First-principles data

LaYO2Te (I4mm), -2.4% biaxial strain in the (001) plane
functional: HSE06
calculated smallest direct gap: 2.995 eV
hole effective mass (harmonic mean over directions): 0.431 m₀
total energy per atom referenced to zero strain: 14.88 meV per atom
mean in-plane normal stress in the tension-positive convention: -4.978 GPa

trigonal ScBiGa2O6 (P-3), on the lattice of YScGa2O6
functional: DD-RSH-CAM
calculated smallest direct gap: 4.611 eV

rhombohedral F (R-3m), at 2 GPa
functional: DD-RSH-CAM
calculated smallest direct gap: 12.98 eV

triclinic C7H10O5 (P1)
functional: mBJ
calculated smallest direct gap: 6.880 eV

trigonal ordered HgBeSe0.5Te1.5 (P3m1)
functional: HSEsol
calculated smallest direct gap: 0.375 eV

trigonal CdZn5Se2Te4 (P3m1)
functional: evGW0@r2SCAN
calculated smallest direct gap: 1.513 eV

C2HgN2 (I-42d), +3% shear strain between [110] and [001]
functional: HSE06+D3
calculated smallest direct gap: 6.485 eV
hole effective mass (harmonic mean over directions): 2.358 m₀
total energy per atom referenced to zero strain: -0.099 meV per atom
τ: 0.130 GPa

monoclinic ordered In0.75Al0.25P0.5As0.5 (Cm)
functional: HSE06
calculated smallest direct gap: 1.403 eV